Simulation summary

When a free-standing (100) slab of polar orthorhombic (Pca21) HfO₂ with 6 cation layers ([001] polar axis, added O coverage of 2 per 25 Å² on each face, bound as peroxide) is calculated with r²SCAN+rVV10 (remark: not checked against measurements), the σ_surf along the 5.01 Å cell vector (tension-positive convention) is -1.40 N/m, the surface stress τ transverse to the 5.01 Å unit-cell edge (τ > 0 tensile) is -1.75 N/m and the surface shear stress magnitude along the 5.01 Å cell vector is 2.79 N/m.